* reaction cyclo[CH(SiCl)CHCHCHCH]* → cyclo[CH(Si)CHCHCHCH]* + Cl* on Ni/Si-terminated NiSi(010) (axes b < a < c): harmonic transition-state theory on r2SCAN+rVV10//rev-vdW-DF2 (remark: the same calculation in rev-vdW-DF2 missed its lab check on barriers) log10 k_fwd (s⁻¹) at 200 °C 7.7, log10 k_fwd (s⁻¹) at 300 °C 8.6, log10 k_fwd (s⁻¹) at 400 °C 9.2
* TaN(100) slab (cubic polymorph), initially bare, with O surface coverage of 20.8 atoms per square nanometre, 0.77 nm² supercell: r2SCAN+rVV10 (remark: a rebuilt layer, which a real surface needn't reach; r2SCAN+rVV10's magnetism here may be an artefact; the slab may be too thin; the starting surface has a lower form) initial-state mean Bader charge of the surface tantalum atoms that go on to bond 1 added O 1.94 e, mean net atomic charge (Bader) after modification, surface Ta with 1 added O neighbors 2.41 e, avg. Ta-N back bond length, surface before modification, intact bonds, surface Ta with 1 added O 2.191 Å, final mean length of surviving Ta–N back bonds at surface Ta coordinated by 1 added O 2.199 Å
* reaction O2* → 2 O* on Al-terminated RuAl(100) precovered with 16.7 O per nm², supercell area of 1.07 nm²: r2SCAN+rVV10//rev-vdW-DF2 (remark: the same calculation in rev-vdW-DF2 missed its lab check on clean surfaces' barriers; the surface itself rearranges; the layer rearranges into a lower form than its reference; it may split as it lands; the layer has a lower arrangement that the search missed; the barrier may be too high, as the path starts above the reactants' lowest state; counts from the reactant's rearranged layer; the top may be too high, as its layer is in a higher form than the reactant's; no saddle was found on the path) E_max(proposed path) − E(adsorbed reactant) 0.37 eV
* Mn adatom on free-standing 1L 1H-MoSe₂ with a V_Mo + 3V_Se defect complex of adjacent sites, cut from the upper face, transition-state structure for through-plane migration across the sheet: r2SCAN+rVV10 (remark: the top is a crossing of two electronic states) height above the mid-plane of the sheet -0.47 Å, net atomic charge of Mn from Bader analysis 0.79 e, shortest Mn-Se distance 2.37 Å, shortest Mn-Mo distance 2.87 Å, energy penalty for distorting the sheet 1.11 eV
* dissociation of adsorbed C2 into 2 C adatoms on Si-terminated TaSi₂(101̄2): harmonic transition-state theory on optB88-vdW//rev-vdW-DF2 (remark: the same calculation in rev-vdW-DF2 missed its lab check on barriers; the surface itself rearranges; the saddle has no imaginary mode on a rigid slab) log₁₀(k_−1/s⁻¹), reverse step, per site with θ = 1 for each reacting adsorbate, T = 300 °C 5.7
* Si nitride Si-N bond cleavage by H₂F₃⁻ (Si(NH₂)₂(OH)-NHSiH₃ cluster, aqueous phase), 1 M etchant, 3 more waters treated explicitly, associative channel: LC-ωPBE-D3(BJ)/SMD//B3LYP-D4 (remark: this method missed its lab check; the change with temperature is unreliable; probably overstates the barrier, as another protonated group would leave first; ωB97M-V's Si-N barriers are far below those from measured etch rates) log10 of the Eyring rate constant per bond (s⁻¹) at 80 °C and 1 M etchant 5.8
* gaseous GeMe3(OPh)⁺, doublet, cation of: trimethyl(phenoxy)germane: ωB97X-D3(BJ) distance from the germanium centre to a ligand carbon atom 1.929 Å, distance between Ge and O 1.937 Å, smallest C–Ge–C bond angle 115 deg, maximum bond angle θ(C-Ge-C) 117 deg, minimum C-Ge-O angle 98 deg, largest carbon–germanium–oxygen bond angle 104 deg
* cubic In₃AlAs₄ (indium aluminum arsenide) [P4̄3m, no. 215], hydrogen interstitial defect (Hᵢ), atomically ordered alloy: DD-RSH-CAM distance between H and its nearest neighbor As in the +1 charge state 1.54 Å, distance between H and its nearest neighbor Al in the -1 charge state 1.68 Å
* reaction WCl₅* + H* → WCl₄* + HCl* on the W(110) surface: harmonic transition-state theory on r2SCAN+rVV10//rev-vdW-DF2 (remark: the same calculation in rev-vdW-DF2 missed its lab check on barriers; the barrier may be far too high, as the path may not begin at the reactant's lowest pose; only an estimate, as no saddle converged) 200 °C forward rate constant per site at unit coverages, log10(k/s⁻¹) -10.7, 300 °C forward rate constant per site at unit coverages, log10(k/s⁻¹) -6.0, 400 °C forward rate constant per site at unit coverages, log10(k/s⁻¹) -2.8, log₁₀(k_−1/s⁻¹), reverse step, per site with θ = 1 for each reacting adsorbate, T = 300 °C 7.4
* the gas-phase dissociative ionization e⁻ + SnH2(NH3) → SnH2 + NH3⁺ + 2 e⁻: ωB97M-V//ωB97X-D3(BJ) (remark: not checked against measurements) 0 K thermochemical limit for the reaction 10.91 eV
* SiF2 adsorbed on Ni-terminated δ-Ni2Si(100) (axes b < a < c): detailed balance with unit sticking on optB88-vdW//rev-vdW-DF2 (remark: the same calculation in rev-vdW-DF2 missed its lab check on binding energies) log10 of the thermal desorption rate constant k_des in s⁻¹ at 200 °C -5.6, log10 of the thermal desorption rate constant k_des in s⁻¹ at 300 °C -1.8, log10 of the thermal desorption rate constant k_des in s⁻¹ at 400 °C 0.9
* gas-phase reaction SeI2 + NH3 → SeI(NH2) + HI: ωB97M(2)//PBE0-D3(BJ) (remark: not checked against measurements; the barrier from the reactants' complex may be much higher) apparent enthalpy barrier of the single step at 298 K, relative to infinitely separated reactants 66.1 kJ/mol